Calculations on Pb3CdS2Se2 (R3m) (-1.5% uniaxial strain along [11-20]) with GGA-PBEsol (remark: without LO-TO splitting) yield a highest zone-center phonon frequency of 231 cm⁻¹. Calculations on CdAg$_2$GeSe$_2$S$_2$ (P1, #1) with GGA-PBEsol (remark: without LO-TO splitting) yield a highest zone-center phonon frequency of 348 cm⁻¹. Calculations on LaCo2B2 (I4/mmm) (-1% biaxial strain in the (001) plane) with MACE-MPA-0 (machine-learned potential) yield an energy relative to the unstrained cell of 2.202 meV/atom and a mean in-plane stress, positive in tension of -2.712 GPa. Calculations on Au4AgSn3 (Pmm2) (-2% uniaxial strain along [001]) with rSCAN yield a density of states within about 0.2 eV of the Fermi level of 0.360 states/eV per atom. Calculations on MnCu$_2$GeS$_4$ (I-4, #82) with r2SCAN+rVV10 (remark: doubtful) yield a hole mass (harmonic mean over directions) of 0.669 m_e. Calculations on SnGe3Pb6 (I-4m2) with HISS yield a density of states within about 0.2 eV of the Fermi level of 0.158 states/eV per atom. With HSE, we obtain for MoN$_2$ (P6$_3$/mmc, #194) (+2.4% uniaxial strain along [11-20], other dimensions held) a calculated band gap of 1.43 eV. With PET-OMAD-S (machine-learned potential), we obtain for SnSrSe$_2$ (R-3m, #166) a lowest optical phonon at the zone centre (negative if imaginary) of 58.86 cm⁻¹. With GGA-PBEsol, we obtain for Al$_2$GaN$_3$ (I4/mmm, #139) (remark: without LO-TO splitting) a highest zone-center phonon frequency of 709 cm⁻¹. Calculations on Al$_3$NiCu$_2$ (P4/mmm, #123) with GGA-PBEsol (remark: without LO-TO splitting) yield a highest zone-center phonon frequency of 351 cm⁻¹. Calculations on Sn$_2$PtFeNb$_2$ (I-42d, #122) (-1.5% biaxial strain in the (100) plane) with HSE yield a calculated band gap of 1.02 eV. With OFR2, we obtain for ordered V$_3$Al$_{0.5}$Ga$_{0.5}$ (Pm-3, #200) a density of states within about 0.2 eV of the Fermi level of 1.805 states/eV per atom.